Simulation summary

At the r2SCAN level, V8Re in I4/mmm, No. 139 shows a calculated density of 8.176 g cm⁻³, a mean nearest-neighbour (NN) spacing of 2.575 angstrom, a unit-cell parameter a of 8.994 angstrom, a c-axis lattice parameter of 2.981 angstrom and an average Re-site bond length (8 nearest neighbors) of 2.594 angstrom.
According to HISS, C6H15N3O7 in P2_1, No. 4 (external pressure of 0.5 GPa) has a theoretical band gap Eg of 6.24 eV.
At the LDA level, L12 TiCo3 shows a net magnetization of 0.00 μ_B/atom.
At the PBEsol level, LiF5 in I4_1/amd, No. 141 (remark: doubtful) shows a hole effective mass (harmonic mean over directions) of 0.894 m₀.